Calculated properties

clean (100)-oriented TiN surface, surface N atom (bonded to 5 Ti, and to Mo of the adsorbate; 0.1 Å above the adsorbate-free surface's top heavy atom) beside intact adsorbed MoCl5, θ = 0.86 nm⁻² | r2SCAN ΔSCF on r2SCAN+rVV10 geometries (remark: its lab check passed, but had no case like this; may be in another magnetic state) | initial-state contribution to the N 1s core-level shift relative to the substrate peak: 0.37 eV